Crystal & Symmetry & System & Method & Remark & Result \\
\hline
the coincidence interface of Al(111) with Al2-terminated α-Al2O3(0001) & - & matched at 3:1 surface cells, rotated by 30°, Al2O3 strained by 2.8% and 2.8% & RPBE & the same calculation in r2SCAN missed its lab check; an idealized interface; the interface's composition is only metastable & thermodynamic work of adhesion 1.59 J/m² \\
HfF$_{4}$(100) & - & reaction Hf* + 4 F* + 2 Ga(NMe2)3(g) → Hf vacancy + HfF2(NMe2)2(g) + 2 GaF(NMe2)2(g) at a top Hf atom (originally bonded to 6 F), 1.52 nm² supercell & RPBE//r2SCAN+rVV10 & r2SCAN+rVV10 missed its lab check on which materials etch & overall ΔE per removed atom 1.42 eV \\
Cu-substituted Al$_{3}$Ta(110) (Al-terminated, one Al → Cu, site depth 4.0 Å) & - & - & rev-vdW-DF2 & - & z(Cu) − z(top atoms of clean surface) -3.93 Å; Cu displacement from the ideal lattice site 0.04 Å; Cu–Ta nearest-neighbour distance 2.71 Å; Cu–Al nearest-neighbour distance 2.77 Å; Bader net atomic charge Q(Cu) -0.71 e; largest host-lattice atomic displacement u$_{max}$ 0.06 Å \\
a free-standing (001) film of 6 cation layers cut from polar orthorhombic (Pca21) ZrO2 & - & polar axis c, at +3% biaxial strain, bare, faces named by its polarization as cut & PBEsol on r2SCAN+rVV10 geometries & not checked against measurements; the film left that phase as it relaxed, and what it became depends on the search & slab excess energy over the equally strained bulk, divided by the combined area of both faces 1.145 J/m²; excess energy over the strain-free bulk monoclinic polymorph (P21/c) 475.7 meV per cation; vacuum-level shift on going from the negatively to the positively polarised face -0.01 eV \\
gaseous Ru(PMe3) & - & name: (trimethylphosphine)ruthenium & ωB97X-D3(BJ) & - & Ru-P internuclear distance 2.162 Å \\
amorphous indium gallium zinc oxide with an atomic ratio of In:Ga:Zn = 1:1:2 & - & O atom (bonded to 2 In and 2 Zn; 3.25 Å from the defect) at an O vacancy holding two H (charge 0; as two H on metals; the missing O was bonded to 2 In and 2 Zn; nearest metals Zn at 2.1 Å, Zn at 2.2 Å, In at 2.2 Å, In at 2.5 Å and Zn at 3.5 Å) & r2SCAN & such values missed their lab check; a learned potential made the glass & nuclear quadrupole coupling constant C_Q of ¹⁷O -1.28 MHz; η$_{Q}$ 0.07 \\
amorphous indium zinc oxide with an atomic In:Zn ratio of 5:1 & - & In atom (bonded to 5 O at 1.99 to 2.28 Å), quenched, defect-free, sample ID 1 & r2SCAN & such values missed their lab check, which had only other elements; a learned potential made the glass; the sign means little, as η is near 1 & ¹¹⁵In C_Q 290 MHz; η$_{Q}$ 0.93 \\
indium gallium zinc oxide & P2/m & W$_{In}$–Va$_{In}$ pair, Ga and Zn ordered in rows, charge +2, spin 1, on the In site with 6 O at a mean 2.19 Å and the In site with 6 O at a mean 2.19 Å, about C2 symmetry, nucleus: W with 6 O at 1.80 to 2.07 Å, part of the defect, 5.2 Å from the atom with the most spin & r2SCAN on HSE06 geometries & transition-metal guests' couplings missed their lab check; the isotropic part lacks core polarization; in a test radical the isotropic part was over 25% off the all-electron value & axial hyperfine parameter b for ¹⁸³W (with A∥ = a + 2b) 0.01 MHz \\
amorphous indium zinc oxide with an atomic In:Zn ratio of 1:3 & - & Zn atom (with a share of the trapped electrons; neighbours O at 1.94, 2.06 and 2.33 Å; nearest metal Zn at 2.44 Å; 2.71 Å from the defect) at interstitial H (charge -1; as a hydroxyl; nearest metals Zn at 2.2 Å, Zn at 2.4 Å, Zn at 2.4 Å, In at 2.6 Å and Zn at 2.7 Å) & r2SCAN & a learned potential made the glass; it may ionize in a larger cell; metals trap two of the electrons, and in HSE06 such forms are almost never as stable as charge +1; includes a lasting rearrangement of the glass & s-electron gain inside the atomic sphere vs. the same atom with no defect 0.07 \\
polar orthorhombic (space group No. 29) ZrO$_{2}$ co-substituted with Gd (3.12% of cation sites) and Ga (3.12% of cation sites) plus compensating O-site vacancies (1.56% of O sites) & - & 0 GPa, Zr$_{30}$GdGaO$_{63}$ quasirandom supercell, single configuration, single domain, 1-axis on the long axis, 3-axis on the polarization vector as defined from cubic fluorite & PBEsol & not checked against measurements & piezoelectric tensor element e33 -1.25 C m⁻²; piezoelectric tensor element e31 -0.97 C m⁻²; piezoelectric tensor element e32 -1.56 C m⁻²; piezoelectric tensor element e15 -0.11 C m⁻²; piezoelectric tensor element e24 0.86 C m⁻² \\
β-Ga2O3 (C2/m) with Si on 8.33% of the Ga sites (3.2×10²¹ cm⁻³) & - & periodic array of neutral dopants, site beside 4 O, at the undoped r2SCAN lattice, no spin-orbit coupling & HSE06 on r2SCAN geometries & not checked against measurements & impurity scattering potential for electrons (rms matrix element times cell volume) at q = 0.87 Å⁻¹ and 1.74 eV from the conduction band edge 3 eV Å³ \\
8-formula-unit cell of α-PbO$_{2}$-phase TiO$_{2}$ containing 2 Y and 1 Mo in place of Ti atoms & - & lowest-energy config. found, stress σ = 0 & r2SCAN+rVV10 & this method missed its lab check; the α-PbO2-type cell is partly reconstructed; these methods wrongly put other TiO2 phases below rutile; the α-PbO2-type cell's phonons weren't tested & energy relative to rutile -203.0 meV per formula unit \\
near-interface V_O, monoclinic HfO$_{2}$(001) on amorphous SiO$_{2}$ & - & site 2.5 Å inside monoclinic HfO$_{2}$, counted from interface 1, coordinated to 4 Hf & HSE06 & one site in one model & total spin magnetisation in charge state 0 0.00 μ_B; minimum hafnium–hafnium separation across the vacancy in the 0 charge state 3.30 Å \\
LaOs2 & P63/mmc & r2SCAN structure & PBEsol + Boltzmann transport with a constant mean free path & the same calculation in r2SCAN missed its lab check; a component's sign depends on the scattering that is assumed & ordinary low-field Hall coefficient R$_{H}$ for B ∥ a at 295 K (negative for electrons) -0.237 ×10⁻¹⁰ m³/C; ordinary Hall coefficient R$_{0}$ in the low-field limit (T = 295 K, H ∥ c, negative for electrons) -0.733 ×10⁻¹⁰ m³/C; directional mean of the ordinary Hall coefficient for ω$_{cτ}$ ≪ 1 at 295 K (R$_{H}$ < 0 for electrons) -0.402 ×10⁻¹⁰ m³/C \\
gaseous MoCl4(NEt2) & - & name: tetrachloro(diethylamido)molybdenum & ωB97X-D3(BJ) & - & Hirshfeld charge q(Mo) 0.67 e; least positive Hirshfeld partial charge among the chlorine atoms -0.26 e; maximum Cl partial atomic charge (Hirshfeld) -0.17 e; net Hirshfeld charge on the diethylamide ligand 0.21 e; Hirshfeld atomic spin population of molybdenum 0.84; lowest Hirshfeld spin population among the chlorine atoms 0.04 \\
aqueous oxidation of the Si-Si bond of SiH2-SiH2 in the ring SiH2(SiH2)5 (a cluster model of amorphous silicon) by HO2⁻ & - & alternative path (not the lowest found) via multi-step oxidation, 3 extra explicit waters, 1 M etchant & r2SCAN-D4/SMD//B3LYP-D4 & this method missed its lab check & activation free energy at 25 °C (largest rise from the reactants or any earlier minimum) 30.2 kJ/mol \\
substitutional Cl on the S site in a freestanding puckered GeS monolayer & - & - & rev-vdW-DF2 & - & equilibrium charge state at midgap 1 e \\
complex of two neighboring same-plane Se vacancies in a suspended monolayer of puckered SnSe & - & - & rev-vdW-DF2 & one charge is never the lowest in HSE06 (negative U); such values missed their lab check & (−/0) thermodynamic transition level above the valence band edge 0.83 eV; (−/0) thermodynamic transition level below the conduction band edge 0.19 eV; (0/-1) charge transition level relative to the vacuum level -3.71 eV \\
a free-standing (010) film of 5 cation layers cut from β (C2/m) Ga2O3 & - & indexed on a 12.2 × 3.0 × 5.8 Å cell, bare & one-shot HSE06 on r2SCAN+rVV10 orbitals and geometries & not checked against measurements; it may have no barrier to the lower form; only metastable & surface energy (mean of both faces) 1.56 J/m²; energy relative to the bulk β (C2/m) phase 672.1 meV per cation \\
Mo(110) (clean surface) & - & Si atom (in SiH; bonded to H, and to 3 Mo of the surface; one of 2 alike) of the adsorbed product of the step Si2H6 → SiH3* + SiH3*, θ = 0.89 nm⁻² & RPBE ΔSCF on r2SCAN+rVV10 geometries & not checked against measurements; the product may have lower forms & Si 2p3/2 core-electron binding energy shift (ΔCEBE) from Si attached to 3 H and another Si in an isolated Si$_{2}$H$_{6}$ molecule, with the adsorbate-free slab's work function added -2.32 eV \\
gaseous Re(OH)3 & - & name: trihydroxorhenium & ωB97M-V without VV10//ωB97X-D3(BJ) & - & μ$_{tot}$ 1.14 D \\
isolated neutral Sc–Kr atom pair & - & lowest state found, E(AB) − E(A) − E(B) & scalar-relativistic ωB97M-V & not checked against measurements & two-body interaction energy at 3.25 Å separation 0.137 eV; two-body interaction energy at 3.5 Å separation 0.066 eV \\
BH* + * → B* + H* on Co(0001), with * a surface site & - & - & optB88-vdW//rev-vdW-DF2 & the same calculation in rev-vdW-DF2 missed its lab check & forward activation barrier from the adsorbed reactant 0.74 eV \\
BBr$_{2}$⁺ + F + 2e⁻ channel in electron ionization of gaseous BFBr$_{2}$ & - & - & PBE0-D3(BJ)//ωB97X-D3(BJ) & not checked against measurements & E$_{th}$ (thermochemical, 0 K) 14.05 eV \\